Task: estimate the r²SCAN+rVV10 result for trigonal MgB2Te2Cl2 (P3m1).
Answer: calculated band-gap energy 1.8 eV

Task: estimate the r²SCAN+rVV10 result for monoclinic CrPS3 (C2/m).
Answer: calculated band-gap energy 0.8 eV

Q: What does HSE06 give for monoclinic SrAu2ThO4 (P2/m)?
A: The calculated band-gap energy is 3.4 eV.

Q: What does evGW0 give for tetragonal BaAu2O4 (I41/a)?
A: The calculated band-gap energy is 3.2 eV.

Task: estimate the HSE06 result for rhombohedral Ag2TcCl6 (R-3).
Answer: calculated band-gap energy 2.6 eV

Task: estimate the r²SCANh result for orthorhombic Si2SeS3 (F222).
Answer: calculated band-gap energy 2.7 eV

Task: estimate the vdW-DF-cx result for zavaritskite (BiOF) (P4/nmm).
Answer: calculated band-gap energy 3.2 eV
As measured, it has a band gap of 3.6 eV (direct).

Q: What does HSE06 give for tetragonal TlPb3BiO5 (P4/nmm)?
A: The calculated band-gap energy is 0.6 eV.

Task: estimate the r²SCAN0 result for tetragonal KNaF2 (P4/nmm).
Answer: calculated band-gap energy 8.9 eV

Q: What does r²SCAN+U give for tetragonal Na4Fe3SbO8 (P43212)?
A: The calculated band-gap energy is 1.4 eV.

Task: estimate the r²SCAN+rVV10 result for tetragonal Ti3Cd2 (I4/mmm).
Answer: calculated band-gap energy 0.0 eV

Q: What does r²SCAN+U give for tetragonal Cs2AgNiF6 (I4/mmm)?
A: The calculated band-gap energy is 0.4 eV.

Q: What does r²SCAN+U give for monoclinic La2CuTiO6 (P2/m)?
A: The calculated band-gap energy is 0.7 eV.

Q: What does r²SCAN give for Sr2CaReO6 (P21/c)?
A: The calculated band-gap energy is 0.0 eV.

Q: What does GGA-PBE give for monoclinic AgHgF8 (C2/m)?
A: The calculated band-gap energy is 0.0 eV.

Q: What does HSE06 give for rhombohedral Nb2CCl2 (R-3m)?
A: The calculated band-gap energy is 0.0 eV.
Experimentally, Nb2CCl2 (MXene) has a band gap of 0 eV (a metal, no gap).

Task: estimate the r²SCAN result for tetragonal SrLa2Cu2O6 (I4/mmm).
Answer: calculated band-gap energy 0.6 eV

Task: estimate the r²SCANh result for tetragonal Li4CuAlSe4 (P-42m).
Answer: calculated band-gap energy 2.8 eV

Q: What does HSE06 give for rhombohedral La2GeI2 (R-3m)?
A: The calculated band-gap energy is 0.7 eV.

Q: What does HSE06 give for tetragonal KNa2VO4 (I-42m)?
A: The calculated band-gap energy is 5.5 eV.

Q: What does HSE06 give for tetragonal KCuZnAs4 (I-4m2)?
A: The calculated band-gap energy is 0.0 eV.

Q: What does HSE06+D3 give for tetragonal In2SnTe (I-42d)?
A: The calculated band-gap energy is 0.5 eV.

Q: What does HSE06 give for RaNi2P4 (Immm)?
A: The calculated band-gap energy is 0.0 eV.

Q: What does r²SCAN+U+rVV10 give for rhombohedral Mn3PdO8 (R-3m)?
A: The calculated band-gap energy is 1.8 eV.

Q: What does HSE06 give for orthorhombic Y2Mg2S5 (Cmcm)?
A: The calculated band-gap energy is 2.6 eV.

Task: estimate the HSE06 result for SrIn2Se4 (I422).
Answer: calculated band-gap energy 2.6 eV

Q: What does r²SCAN+D4 give for Hf2NbTe2 (I4/mmm)?
A: The calculated band-gap energy is 0.0 eV.

Q: What does an optimally tuned hybrid with spin-orbit coupling give for Rh2TeBr5 (C2/m)?
A: The calculated band-gap energy is 2.1 eV.

Task: estimate the HSE06 result for orthorhombic KLuZnSe3 (Cmcm).
Answer: calculated band-gap energy 3.1 eV

Task: estimate the HSE06 result for orthorhombic NaFeO3 (Pmc21).
Answer: calculated band-gap energy 2.6 eV

Task: estimate the HSE06 result for Cs2ScAlS4 (C2).
Answer: calculated band-gap energy 4.0 eV

Task: estimate the r²SCAN+rVV10 result for rhombohedral MgCN2 (R-3m).
Answer: calculated band-gap energy 4.2 eV